Simulation summary

As substituting for P in IrPTe (Pbca) (1 in 8) was studied in r2SCAN0, where its calculated largest spacing between adjacent energy levels near the Fermi level equals 2.294 eV and its calculated energy gap between occupied and unoccupied states equals 2.294 eV.